Computed values

According to LAK on r2SCAN geometries, an H atom (neighbours Zn at 1.66 Å (which has 3 O), Zn at 1.83 Å (4 O); nearest O at 2.42 and 2.60 Å) at interstitial H (charge -1; as H on metal; nearest metals Zn at 1.7 Å, Zn at 1.8 Å, Ga at 2.2 Å, Zn at 2.9 Å and Zn at 3.1 Å) in amorphous In-Ga-Zn oxide (In:Ga:Zn = 1:1:2) (remark: such values missed their lab check, which had only other elements; a learned potential made the glass; usually not the lowest form at this charge; includes a lasting rearrangement of the glass) has a nuclear quadrupole coupling constant C_Q of ²H of 0.032 MHz and an EFG tensor asymmetry of 0.81.
According to LAK on r2SCAN geometries, an H atom (neighbours Ga at 1.64 Å (which has 3 O), In at 1.97 Å (4 O); nearest O at 2.59 and 2.71 Å) at an O vacancy holding two H (charge +2; as one H on metal and a hydroxyl; the missing O was bonded to 2 In and 1 Ga; nearest metals Ga at 1.7 Å, In at 2.0 Å, In at 2.4 Å, Ga at 3.3 Å and Zn at 3.8 Å) in low-density amorphous structure of InGaZnO4 at 4.75 grams per cubic centimetre (remark: such values missed their lab check, which had only other elements; a learned potential made the glass) has a nuclear quadrupole coupling constant C_Q of ²H of 0.086 MHz and an EFG tensor asymmetry of 0.02.